Simulation summary

ZrRhGa (space group P-62m) (structure optimized with r2SCAN) was studied in HSE06 + Boltzmann transport with a constant mean free path (remark: not checked against measurements), where its transverse orbital magnetoresistance Δρ/ρ (averaged over three axes, with field times mean free path at 100 T nm) equals 1.4 %, its transverse orbital magnetoresistance Δρ/ρ (averaged over three axes, with field times mean free path at 1000 T nm) equals 40 %, its longitudinal orbital magnetoresistance Δρ/ρ (averaged over three axes, with field times mean free path at 100 T nm) equals 0.49 % and its longitudinal orbital magnetoresistance Δρ/ρ (averaged over three axes, with field times mean free path at 1000 T nm) equals 12 %.
L12 trinickel silicide (structure optimized with r2SCAN) was studied in LAK + Boltzmann transport with a constant mean free path (remark: not checked against measurements), where its transverse orbital magnetoresistance Δρ/ρ (averaged over three axes, with field times mean free path at 100 T nm) equals 0.62 %, its transverse orbital magnetoresistance Δρ/ρ (averaged over three axes, with field times mean free path at 1000 T nm) equals 29 %, its longitudinal orbital magnetoresistance Δρ/ρ (averaged over three axes, with field times mean free path at 100 T nm) equals 0.075 % and its longitudinal orbital magnetoresistance Δρ/ρ (averaged over three axes, with field times mean free path at 1000 T nm) equals 1.5 %.
Within PBEsol + Boltzmann transport with a constant mean free path, cubic Laves phase LaOs2 (structure optimized with r2SCAN) (remark: not checked against measurements) is found to have a transverse orbital magnetoresistance Δρ/ρ (averaged over three axes, with field times mean free path at 100 T nm) of 1.9 %, a transverse orbital magnetoresistance Δρ/ρ (averaged over three axes, with field times mean free path at 1000 T nm) of 31 %, a longitudinal orbital magnetoresistance Δρ/ρ (averaged over three axes, with field times mean free path at 100 T nm) of 1.3 % and a longitudinal orbital magnetoresistance Δρ/ρ (averaged over three axes, with field times mean free path at 1000 T nm) of 30 %.
Within LAK + Boltzmann transport with a constant mean free path, CsCl-type AuCd (structure optimized with r2SCAN) (remark: not checked against measurements; the lattice has imaginary phonons at 295 K in one or more functionals) is found to have a transverse orbital magnetoresistance Δρ/ρ (averaged over three axes, with field times mean free path at 100 T nm) of 0.45 %, a transverse orbital magnetoresistance Δρ/ρ (averaged over three axes, with field times mean free path at 1000 T nm) of 17 %, a longitudinal orbital magnetoresistance Δρ/ρ (averaged over three axes, with field times mean free path at 100 T nm) of 0.19 % and a longitudinal orbital magnetoresistance Δρ/ρ (averaged over three axes, with field times mean free path at 1000 T nm) of 6.5 %.
Within LAK + Boltzmann transport with a constant mean free path, Zr2InN MAX phase (structure optimized with r2SCAN) (remark: not checked against measurements) is found to have a transverse orbital magnetoresistance Δρ/ρ (averaged over three axes, with field times mean free path at 100 T nm) of 1.3 %, a transverse orbital magnetoresistance Δρ/ρ (averaged over three axes, with field times mean free path at 1000 T nm) of 41 %, a longitudinal orbital magnetoresistance Δρ/ρ (averaged over three axes, with field times mean free path at 100 T nm) of 0.46 % and a longitudinal orbital magnetoresistance Δρ/ρ (averaged over three axes, with field times mean free path at 1000 T nm) of 12 %.
Within LAK + Boltzmann transport with a constant mean free path, rock-salt scandium monoantimonide (space group Fm-3m) (structure optimized with r2SCAN) (remark: not checked against measurements; without dispersion, so weakly bound layers or chains may lie too far apart) is found to have a transverse orbital magnetoresistance Δρ/ρ (averaged over three axes, with field times mean free path at 100 T nm) of 1.2 %, a transverse orbital magnetoresistance Δρ/ρ (averaged over three axes, with field times mean free path at 1000 T nm) of 68 %, a longitudinal orbital magnetoresistance Δρ/ρ (averaged over three axes, with field times mean free path at 100 T nm) of 0.098 % and a longitudinal orbital magnetoresistance Δρ/ρ (averaged over three axes, with field times mean free path at 1000 T nm) of 1.7 %.
B1 argentous fluoride (structure optimized with r2SCAN) was studied in r2SCAN+SOC + Boltzmann transport with a constant mean free path (remark: not checked against measurements; its Fermi surface is small, so slight doping could change this greatly; it has a gap, or nearly one, in some functional, so may be no metal; the lattice has imaginary phonons at 295 K in one or more functionals), where its transverse orbital magnetoresistance Δρ/ρ (averaged over three axes, with field times mean free path at 100 T nm) equals 2.0 %, its transverse orbital magnetoresistance Δρ/ρ (averaged over three axes, with field times mean free path at 1000 T nm) equals 74 %, its longitudinal orbital magnetoresistance Δρ/ρ (averaged over three axes, with field times mean free path at 100 T nm) equals 0.078 % and its longitudinal orbital magnetoresistance Δρ/ρ (averaged over three axes, with field times mean free path at 1000 T nm) equals 1.2 %.
potarite (PdHg) (space group P4/mmm) (structure optimized with r2SCAN) was studied in HSE06 + Boltzmann transport with a constant mean free path (remark: not checked against measurements), where its transverse orbital magnetoresistance Δρ/ρ (averaged over three axes, with field times mean free path at 100 T nm) equals 0.53 %, its transverse orbital magnetoresistance Δρ/ρ (averaged over three axes, with field times mean free path at 1000 T nm) equals 19 %, its longitudinal orbital magnetoresistance Δρ/ρ (averaged over three axes, with field times mean free path at 100 T nm) equals 0.11 % and its longitudinal orbital magnetoresistance Δρ/ρ (averaged over three axes, with field times mean free path at 1000 T nm) equals 2.7 %.
ZrCuSiAs (space group P4/nmm) (structure optimized with r2SCAN) was studied in LAK + Boltzmann transport with a constant mean free path (remark: not checked against measurements), where its transverse orbital magnetoresistance Δρ/ρ (averaged over three axes, with field times mean free path at 100 T nm) equals 2.5 %, its transverse orbital magnetoresistance Δρ/ρ (averaged over three axes, with field times mean free path at 1000 T nm) equals 99 %, its longitudinal orbital magnetoresistance Δρ/ρ (averaged over three axes, with field times mean free path at 100 T nm) equals 1.4 % and its longitudinal orbital magnetoresistance Δρ/ρ (averaged over three axes, with field times mean free path at 1000 T nm) equals 46 %.
Within HSE06 + Boltzmann transport with a constant mean free path, Li7Ge2 (space group Cmmm) (relaxed using the r2SCAN functional, c the shortest axis and b the longest) (remark: not checked against measurements) is found to have a transverse orbital magnetoresistance Δρ/ρ (averaged over three axes, with field times mean free path at 100 T nm) of 0.98 %, a transverse orbital magnetoresistance Δρ/ρ (averaged over three axes, with field times mean free path at 1000 T nm) of 47 %, a longitudinal orbital magnetoresistance Δρ/ρ (averaged over three axes, with field times mean free path at 100 T nm) of 0.43 % and a longitudinal orbital magnetoresistance Δρ/ρ (averaged over three axes, with field times mean free path at 1000 T nm) of 21 %.
Within PBEsol + Boltzmann transport with a constant mean free path, La5Pb3As (space group P63/mcm) (structure optimized with r2SCAN) (remark: not checked against measurements; its Fermi surface is small, so slight doping could change this greatly) is found to have a transverse orbital magnetoresistance Δρ/ρ (averaged over three axes, with field times mean free path at 100 T nm) of 7.8 %, a transverse orbital magnetoresistance Δρ/ρ (averaged over three axes, with field times mean free path at 1000 T nm) of 200 %, a longitudinal orbital magnetoresistance Δρ/ρ (averaged over three axes, with field times mean free path at 100 T nm) of 2.9 % and a longitudinal orbital magnetoresistance Δρ/ρ (averaged over three axes, with field times mean free path at 1000 T nm) of 31 %.
Chevrel-phase TlMo6Se8 (structure optimized with r2SCAN) was studied in r2SCAN + Boltzmann transport with a constant mean free path (remark: not checked against measurements), where its transverse orbital magnetoresistance Δρ/ρ (averaged over three axes, with field times mean free path at 100 T nm) equals 1.7 %, its transverse orbital magnetoresistance Δρ/ρ (averaged over three axes, with field times mean free path at 1000 T nm) equals 46 %, its longitudinal orbital magnetoresistance Δρ/ρ (averaged over three axes, with field times mean free path at 100 T nm) equals 0.76 % and its longitudinal orbital magnetoresistance Δρ/ρ (averaged over three axes, with field times mean free path at 1000 T nm) equals 18 %.